Q: What does DFT-r2SCAN give for RbCl2F7 (P-1)?
A: The r2SCAN gap without the coupling is 3.34 eV.